Calculated properties

According to DFT-r2SCAN, substitutional tin on the antimony site in Ba2Au4Ga3Sb [P-4m2] (1 out of 4) has an electronic density of states near the Fermi level (within about 0.4 eV) of 0.455 states/eV per atom. According to vdW-DF-cx, the (100) surface of HfVO4 [C2/m] (6.0 Å film) (remark: doubtful: it includes the strain energy of another functional's geometry) has a specific surface energy of 0.76 J/m². According to DFT-PBEsol, a (0 0 1)-oriented surface of LiTlHgTe2 [C2/m] (9.1 Å thick film) has a specific surface energy of 0.16 J/m². At the DFT (LDA) level, substitutional mercury on the aluminum site (site 2 of 2) in CaAl2O4 [P2_1/m] (1 out of 16) shows a M_tot per cell of 1 μB and a highest spin magnetic moment among all atomic sites of 0.249 μB. According to OFR2, Mg3Ti5BiO15 [P1] (closely spaced dopants) (remark: doubtful: it includes the strain energy of another functional's geometry) has an E(pair) − E(isolated defects) of -0.642 eV. At the optB88-vdW level, a neutral Te vacancy (site 1 of 4) in Cd5Zn2Se3Te4 [P1] (28-atom cell, from the pure elements) (remark: doubtful: it includes the strain energy of another functional's geometry) shows a defect formation energy of 1.55 eV. At the DFT-HSE06 level, a (11-20)-oriented surface of Zr3C2 [R-3m] (6.6 Å thick film) shows a vacuum work function of 3.03 eV. At the DFT-PBEsol level, substitutional hydrogen on the oxygen site (site 2 of 4) in Ba2Sc2O5 [C2/c] (1 out of 20) (remark: doubtful: two programs disagree under PBEsol) shows a M_tot per cell of 1 μB.